SiC in P63mc, Ta on Si's site at the Si core of the basal 30° Shockley partial, 4H polytype, Burgers vector 1/3⟨1-100⟩, line along ⟨11-20⟩, glide plane (0001), core structure: glide set, with its core atoms paired along the line, one defect per 12.3 Å of line by HSE06 on r²SCAN geometries (remark: not checked against measurements) -> thermodynamically stable defect charge state at the core, midgap Fermi level 1 e, stable q (bulk site, E_F − E_V = E_g/2) 1 e, core-site defect level (+1/0) above bulk E_v 2.11 eV, +1/0 charge-state transition energy in the bulk crystal, away from the dislocation, referenced to the bulk valence band edge 2.51 eV, 0/-1 charge-state transition energy in the bulk crystal, away from the dislocation, referenced to the bulk valence band edge 3.13 eV